Computed values

| compound | case | functional | remark | common logarithm of that cell's permeation coefficient in mol/(m s Pa) for a dilute gas at 25 °C |
|---|---|---|---|---|
| low-density amorphous form of SiO2 | one CO2 molecule, diffusion bottleneck in a single cell, Si12O12 ring, centred 2.91 Å from the closest atom of the pristine glass, closest O···O contact 2.93 Å | transition-state theory on r2SCAN+rVV10 | not checked against measurements; the glass is a bond-switching model; may hold only below about 10^4 Pa; one of the path's saddles is unconfirmed, so the barrier may be too low; the top is approximate, as no saddle converged; uncertain by an order of magnitude or more; a real film may be far more permeable | -9.7 |